With SCAN0, we obtain for Al₄In₂P₃Sb₃ (P3m1) (-3% biaxial (0001) strain at constant perpendicular cell length) a calculated smallest direct gap of 1.105 eV.